Calculated properties

Formula, Symmetry, Case, Theory, Remark, Result
β-Ga2O3, -, "Cr_Ga, charge +1, spin 1, on the Ga site with 6 O at a mean 2.00 Å, about Cs symmetry, nucleus: Ga with 6 O at 1.93 to 2.12 Å, 3.14 Å from the atom with the most spin, mean of 2 alike", DFT-HSE06, the isotropic part lacks core polarization, principal ⁶⁹Ga hyperfine value (smallest in size) 12.1 MHz; principal ⁶⁹Ga hyperfine value (middle in size) 12.2 MHz; principal ⁶⁹Ga hyperfine value (largest in size) 14.9 MHz
gas-phase dissociation SiH2MeCl⁻ → SiHMeCl + H⁻, -, -, ωB97M-V//ωB97X-D3(BJ), not checked against measurements; the ion is at best metastable, dissociation energy at 0 K 2.61 eV
Cu diffusion along the (11-23)[1-100] symmetric tilt grain boundary in hcp Ru, -, -, DFT-r2SCAN, this method missed its lab check, "activation energy including any defect formation (along [1-100]) 1.85 eV; activation energy including any defect formation (along [11-2-2]) 2.60 eV; activation energy in the easiest direction minus the bulk's -2.89 eV; activation energy in the easiest direction minus the bulk's, plus the segregation energy -3.58 eV"
rutile SnO2, No. 136, Ca_Sn, DD-RSH-CAM, -, emission width at 300 K (hole capture at charge -1) 0.68 eV
W, No. 229, "N_i, P_N2 = 1 bar, solid solution only, compounds not considered", PBEsol on rescaled r2SCAN geometries, the same calculation in r2SCAN missed its lab check on heats of solution, log10 of the solubility in N atoms per host atom (100 °C) -19.6; log10 of the solubility in N atoms per host atom (400 °C) -12.6; log10 of the solubility in N atoms per host atom (800 °C) -9.3
wurtzite BeO, No. 186, Co_Be, DFT-r2SCAN, -, "local moment on the Co atom (charge 0, in its PAW sphere) 2.57 μB; local moment on the Co atom (charge -1, in its PAW sphere) 1.84 μB; local moment on the Co atom (charge -2, in its PAW sphere) 1.22 μB"
amorphous oxide with a metal composition of In:Ga:Zn = 5:1:3, -, "Zn atom (bonded to 4 O; 3.97 Å from the defect) at an O vacancy holding two H (charge 0; as two H on metals; the missing O was bonded to 3 In and 1 Zn; nearest metals In at 2.0 Å, In at 2.5 Å, Zn at 2.5 Å, In at 2.7 Å and In at 2.8 Å)", HSE06 on r2SCAN geometries, such values missed their lab check; a learned potential made the glass; includes a lasting rearrangement of the glass, quadrupole coupling C_Q of ⁶⁷Zn 18.8 MHz
H at the Ru(0001)/TiN(111) coincidence interface with Ti-terminated TiN, -, "site of lowest segregation energy, one solute atom per 1.01 nm², near-coincidence match of 16:13 surface cells, in-plane rotation 13.9°, misfit accommodated by straining TiN 0.3% and 0.3%", DFT-r2SCAN, "an idealized interface, with no sites tried inside the TiN", shortest H-Ru distance from the solute 1.97 Å; shortest H-Ti distance from the solute 2.14 Å; Bader charge of the H solute -0.46 e; Voronoi volume of the H solute 9.3 Å³